Simulation summary

gas-phase reaction HfI4 + SiF(OH)(OSiH3)2 → Hf(OSiF(OSiH3)2)I3 + HI, second reactant: a molecular model of a silanol beside a fluoride; surface modeled: silica | ωB97M-V//ωB97X-D3(BJ) (remark: not checked against measurements; another of the model's groups binds in the highest saddle, which may lie too low) | H(TS) − H(separated reactants) at 298 K on the singlet (S = 0) surface -8.8 kJ mol⁻¹
SiO2 on Si(001) (model 2), Si dangling bond (backed by three Si, a centre of the Pb family) (charge -1; 1.2 Å into the Si from the interface; nearest its centre are Si at 0.0 Å, Si at 2.3 Å and Si at 2.3 Å) in a stack | PBEsol on HSE06 geometries (remark: atoms' shifts narrowly missed their lab check; one small model of the interface) | mean defect-induced chemical shift of the oxygen 1s binding energy (initial state, 2 atoms at 3.3 Å from the defect centre) -0.55 eV | initial-state O 1s XPS shift produced by the defect at a single atomic site 3.5 Å from its center -0.35 eV | initial-state Si 2p XPS shift produced by the defect at a single atomic site 3.6 Å from its center -0.28 eV | initial-state Si 2p XPS shift produced by the defect at a single atomic site 3.7 Å from its center -0.40 eV | initial-state Si 2p XPS shift produced by the defect at a single atomic site 3.8 Å from its center -0.31 eV | initial-state Si 2p XPS shift produced by the defect at a single atomic site 3.9 Å from its center -0.32 eV
H2O2 adsorbate on a clean TiO2(101) substrate (anatase phase), molecular adsorption, coverage 0.86 nm⁻² | ωB97M-V//r2SCAN+rVV10 | electronic adsorption energy ΔE_ads, exothermic negative -1.02 eV
gaseous IrF2, name: iridium difluoride | ωB97M-V//ωB97X-D3(BJ) (remark: not checked against measurements; includes a large, rough spin-orbit shift) | E(neutral) − E(anion) with both at the neutral equilibrium geometry 2.42 eV | anion vertical electron detachment energy (VEDE) 2.57 eV
gas-phase dissociative electron attachment e⁻ + AlEt → Al⁻ + C2H5 | PBE0-D3(BJ)//ωB97X-D3(BJ) (remark: not checked against measurements) | 0 K thermochemical limit for the reaction 2.13 eV
Ti at the coincidence interface of Ru(0001) with bcc Ta(110), solute coverage 1 atom per 0.76 nm², 6:5 coincidence cell, 19.5° rotation, Ta strained 0.2% and -1.8% | r²SCAN (remark: this method missed its lab check; an idealized interface, with no sites tried inside the Ta; the conductor would break within itself first) | Rice-Wang strengthening energy per solute atom (positive = strengthening, negative = embrittling), solute remaining on the Ta surface 1.69 eV | segregation-induced change in ideal work of fracture per unit area, solute ending up on the Ta fracture surface 0.36 J/m^2
ZnO, fluorine interstitial, in the most stable geometry along its diffusion pathway | PBEsol (remark: a rival form or path lies close; not checked against measurements) | lowest of the three principal elastic dipole components, charge -1, Fermi level pinned to the VBM (positive = lattice dilation) 5.1 eV | middle eigenvalue of the elastic dipole tensor, charge state -1, E_F at the valence band maximum (positive for lattice expansion) 5.2 eV | maximum eigenvalue of the elastic dipole tensor P_ij for q = -1 and E_F = E_VBM (positive = expansive) 5.2 eV
adsorbate-free amorphous HfO2, reaction Hf(tfac)* + Htfac(g) → Hf(tfac)2* + H* (on O) (tfac = trifluoroacetylacetonate) at a top Hf atom (originally bonded to 5 O), 1.19 nm² supercell | RPBE//r2SCAN+rVV10 (remark: not checked against measurements; a state may be metastable; crowded by its periodic images; one patch of a glass that a learned potential made) | reaction energy of the ligand's uptake 0.59 eV
gas-phase dissociative ionization e⁻ + InMe3(PMe3) → InMe2(PMe3) + CH3⁺ + 2 e⁻ | ωB97M-V//ωB97X-D3(BJ) (remark: not checked against measurements) | 0 K thermochemical limit for the reaction 12.57 eV
CuAu-ordered GaAlAs2 (P-4m2), interstitial Ta, an ordered alloy | HSE06 (remark: a lower state may be missing; this method missed its lab check on levels) | zero-phonon transition energy for electron capture by the q = +2 defect 0.94 eV | reorganisation energy λ for electron capture by a centre of charge +2 0.18 eV | average phonon energy ⟨ħω⟩ for electron trapping at a defect of charge +2 25 meV | lower limit of the Huang-Rhys parameter for electron capture at q = +2 7.0 | classical NMP barrier (e⁻ capture, initial charge state +2) 0.83 eV | luminescence band maximum for radiative capture of an electron by the defect with charge +2 0.76 eV
post-reaction complex for the gas-phase silyl transfer Ir(CH2CHCH2)(CO)3 + Si2H6 → Ir(SiH3)(CO)3 + SiH3CH2CHCH2, total electron spin 0 | PBE0-D3(BJ)//ωB97X-D3(BJ) (remark: not checked against measurements) | enthalpy relative to the separated reactants at 298 K -102.9 kJ mol⁻¹
antipolar orthorhombic (Pbca) ZrO2 doped with 6.25 cat.% Dy, charge-compensated by oxygen vacancies on 1.56% of the O sites, stress-free, Zr30Dy2O63 SQS supercell, one configuration | r2SCAN+rVV10 (remark: not checked against measurements) | shortest pseudocubic lattice parameter 5.050 Å | intermediate pseudocubic lattice constant 5.113 Å | longest pseudocubic lattice constant 5.274 Å
surface reaction Al(C2H5)2(ads) + TaCl5(ads) → Al(C2H5)2Cl(ads) + TaCl4(ads) on Al-terminated Al3Ta(110) | harmonic transition-state theory on optB88-vdW//rev-vdW-DF2 (remark: the same calculation in rev-vdW-DF2 missed its lab check on barriers) | base-10 logarithm of the per-site forward rate constant in s⁻¹ at 200 °C and unit coverages 11.1 | base-10 logarithm of the per-site forward rate constant in s⁻¹ at 300 °C and unit coverages 11.1 | base-10 logarithm of the per-site forward rate constant in s⁻¹ at 400 °C and unit coverages 11.1
Nb4N3 (I4/mmm, no. 139), cobalt at the niobium position, energetically preferred site among the inequivalent ones | RPBE on r2SCAN geometries (remark: not checked against measurements) | E_sol(Co), μ_Co = E_bulk(Co), μ_Nb = E_bulk(Nb) 2.31 eV
amorphous indium gallium zinc oxide with an atomic ratio of In:Ga:Zn = 3:1:2, In atom (bonded to 6 O; 2.36 Å from the defect) at an O vacancy holding one H (charge -1; as H on metal; the missing O was bonded to 2 In, 1 Ga and 1 Zn; nearest metals Zn at 1.9 Å, Ga at 2.0 Å, In at 2.1 Å, In at 2.4 Å and Ga at 3.4 Å) | r²SCAN (remark: such values missed their lab check, which had only other elements; a learned potential made the glass; it may ionize in a larger cell; metals trap two of the electrons, and in HSE06 such forms are almost never as stable as charge +1) | ¹¹⁵In C_Q 185 MHz | asymmetry parameter η of the electric field gradient tensor 0.87
ruthenium (0001) bearing a complete H adlayer in the fcc positions, O atom (in C3H2CoNO4; bonded to C; one of 3 alike) of reacted Co(CO)3(NO) (turned into C3HCoNO4 (with H from the slab, on H and Ru)), at a coverage of 0.99/nm² | RPBE ΔSCF on r2SCAN+rVV10 geometries (remark: its lab check passed, but had no case like this; other products may be lower; a charge-transfer final state, so the main line may lie higher) | O 1s BE (vs. E_F, one-point calibration to experiment) 533.04 eV
InAs, antimony at the indium position, 1E20 defects/cc, defect charge +2, free-carrier scattering off | r2SCAN + T-matrix and Boltzmann transport (remark: this method missed its lab check on dopants that give free carriers; the defect's scattering is probably a little low; the host's gap nearly or wholly closes in this functional) | thermal conductivity (lattice part, 200 K) 29.6 W m⁻¹ K⁻¹ | thermal conductivity (lattice part, 400 K) 14.2 W m⁻¹ K⁻¹ | thermal conductivity (lattice part, 600 K) 8.91 W m⁻¹ K⁻¹
gaseous IrO2F, name: fluorodioxoiridium | ωB97X-D3(BJ) | q_Hirshfeld(Ir) 0.62 e | Hirshfeld partial charge on each oxygen atom -0.20 e | q_Hirshfeld(F) -0.21 e
the Σ5 (110)/(7-10)[001] asymmetric tilt grain boundary in bcc Nb | PBEsol (remark: not checked against measurements; the work of separation may be too high; may not be converged; may depend on the cell's size) | work of separation into two free surfaces 3.62 J/m^2
otherwise clean Si(001)-2×1, strained by −1.5% in its plane, reaction SiH2Cl* → SiH2* + Cl* (decomposition of an adsorbed fragment; the group's Cl moves to a surface Si atom that is three or more bonds from its site, and its Si atom bonds to a surface Si atom that is two bonds from its site) at the two atoms of one dimer (Si-SiH2Cl and Si-Cl), 2.29 nm² cell | HSE06-D3(BJ)//r2SCAN+rVV10 (remark: r2SCAN+rVV10 missed its lab check on barriers; a state with two lone dangling bonds may have a lower, spin-polarized form) | energy barrier 0.56 eV | activation energy of the reverse reaction 1.10 eV
F-precovered Ir(111) (5.8 F per nm²) with adsorbed IrF6, supercell area of 1.03 nm² | rev-vdW-DF2 (remark: this method missed its lab check on clean surfaces) | adsorbate binding energy (negative = attractive) -2.22 eV | adsorption energy relative to that on the clean surface (positive = destabilized) 0.12 eV
initially pristine α-quartz SiO2(0001) siloxane surface in which 0.7 oxygen atoms per nm² have each been exchanged for 2 F, reaction O(surface) + 2 HF(g) → 2 F(surface) + H2O(g), 1.44 nm² supercell | r2SCAN+rVV10 (remark: not checked against measurements) | mean reaction energy between zero coverage and this coverage -1.82 eV
a vacancy of O at the 180° domain wall on (100) in tetragonal BaTiO3, with a and b clamped to SrTiO3, charge +2, defect at (0, 0.5, 0.5) of the non-polar parent's cell, one defect per 65 Å² of wall | r2SCAN on r2SCAN+rVV10 geometries (remark: not checked against measurements; uncorrected for its images' field, which can attract the wall) | E_bind (defect–wall, positive when attractive) 0.041 eV | defect energy offset between the two domains, magnitude 0.000 eV
GaN, hydrogen interstitial neighboring silicon at the gallium position, charge 0, Cs symmetry, local vibrational mode: the 3rd highest of 11 | r²SCAN | H→D isotope shift of the defect's harmonic vibrational frequency -360.8 cm-1 | ratio of harmonic wavenumbers before and after replacing the H atom in the defect with deuterium 1.366 | ν_harm(¹⁵N) − ν_harm(¹⁴N) for substitution of one N at a distance of 1.82 Å from the defect Si -1.3 cm-1
surface reaction Al(CH3)3Br(ads) + TiBr3(ads) → Al(CH3)2Br(ads) + Ti(CH3)Br3(ads) on Al-terminated Al3Ti(110) | optB88-vdW//rev-vdW-DF2 (remark: the same calculation in rev-vdW-DF2 missed its lab check; the program warned about an electronic state; close to its periodic image, so may depend on the cell's size; the saddle is only one stage's, and another may be higher; DFT didn't follow the whole path) | transition-state energy relative to the separately adsorbed reactants 0.13 eV
amorphous In-Ga-Zn oxide (In:Ga:Zn = 2:1:1), O atom (bonded to 2 In and 1 Ga at 1.85 to 2.13 Å), defect-free, quenched sample 2 | r2SCAN with semicore states (remark: such values missed their lab check; a learned potential made the glass) | ¹⁷O quadrupolar coupling constant C_Q 3.57 MHz
InGaZnO4 (P2/m, no. 10), silver at the gallium position, ordered-cation model, ground-state structure for each q | DD-r2SCAN (remark: not checked against measurements) | donor level (0/+1) above E_v 0.85 eV | pressure coefficient of ε(+1/0) − E_V -18 meV/GPa | linear pressure coefficient of E_CBM − ε(+1/0) 41 meV/GPa
InP, bismuth at the indium position, uncharged defects, concentration 1×10^20 cm^-3 | PBEsol (partly with r2SCAN force constants) + T-matrix and Boltzmann transport (remark: the same calculation in r2SCAN missed its lab check; from a small supercell, whose images affect the defect strongly) | drop in κ_lat at T = 300 K 67 % | increase in thermal resistivity at 300 K 40 m K/kW
splitting of chemisorbed COH into adsorbed CO and a hydrogen adatom on Si-terminated WSi2(112) with the tetragonal structure | r2SCAN+rVV10//rev-vdW-DF2 (remark: the same calculation in rev-vdW-DF2 missed its lab check) | E_a from the adsorbed reactant 0.88 eV
hydroxylated monoclinic ZrO2(-111), with 4.5 bridging OH per nm², surface O atom (bonded to 2 H and Zr; donating 2 H bonds to O; 0.6 Å above the adsorbate-free surface's top heavy atom) beside reacted HCOOH (split into CHO2 (on Zr) and H (on O)), coverage 0.75 per nm² | r2SCAN ΔSCF on r2SCAN+rVV10 geometries (remark: its lab check passed, but had no case like this; other products may be lower) | BE(O 1s) relative to E_vac of the surface prior to adsorption (single-line experimental calibration) 537.96 eV | ΔE_B(O 1s) relative to the substrate line 3.30 eV | initial-state contribution to the O 1s core-level shift relative to the substrate peak 1.29 eV | screening component of the substrate-referenced oxygen 1s binding-energy shift 2.01 eV
cubic BAs (F-43m), Ru on B's site, with the pure elements as reservoirs | HSE06 (remark: a hybrid suits this metal reservoir poorly; not checked against measurements) | formation energy for E_F in the middle of the band gap 2.58 eV | most stable charge state with the Fermi level at midgap 1 e | defect formation energy ΔH_D,q (q = +1, E_F = E_V) 1.67 eV | defect formation energy ΔH_D,q (q = 0, E_F = E_V) 2.58 eV | defect formation energy ΔH_D,q (q = -1, E_F = E_V) 4.05 eV
C (Fd-3m), Er on C's site, with chemical potentials relative to the elements of 0 eV for Er and 0 eV for C | r2SCAN with HSE06 band edges (remark: not converged with the cell's size; the guest's 4f shell is frozen; not checked against measurements) | defect formation energy ΔH_D,q (q = +1, E_F = E_V) 14.78 eV | defect formation energy ΔH_D,q (q = 0, E_F = E_V) 15.97 eV | defect formation energy ΔH_D,q (q = -1, E_F = E_V) 18.45 eV | formation energy for E_F in the middle of the band gap 15.80 eV